First-principles data

2H-WS2 (space group P63/mmc), interstitial H, 2H polytype, at the measured lattice, charge -1, atom: S with 3 W at 2.37 to 2.40 Å, 4.4 Å from the defect by PBEsol ΔSCF on r2SCAN geometries (remark: such values missed their lab check, which had only other elements) -> core-level S 2p binding-energy shift (relative to the perfect crystal) -0.42 eV